Simulation summary

Cu2Fe2Te3S in C2; PBEsol (remark: not the ground state; doubtful: the cells may differ in a second way, such as a distortion that only some of them made, so their differences needn't come from the stated change; without LO-TO splitting); highest zone-center phonon 428 cm-1
YCuMg5 in P4/mmm; HSE06; elastic constant C33 79.94 GPa; elastic constant C44 32.37 GPa; Poisson's ratio (Hill average) 0.262
AgIn2Ga3S4Se4 in P2; r2SCAN+D3(BJ)-ATM; hole mass (harmonic mean over directions) 0.828 m_e; energy of mixing from AgIn5S4Se4 and AgGa5S4Se4 in the P-42m structure 9.877 meV/atom
Ni2CuIn in I4/mmm; r2SCAN+rVV10; formation energy -0.07 eV/atom
Nb5In in P4/mmm; PET-MAD-S 1.6 (machine-learned potential); formation energy -0.01 eV/atom
In4As2NP in Cm, uniaxial [001] strain of +1%; LAK; calculated band gap 0.00 eV
TlTaF6 in R-3m; PBEsol; formation energy -2.95 eV/atom
WMo5Pt2 in P-4m2; HSE06; calculated band gap 0.00 eV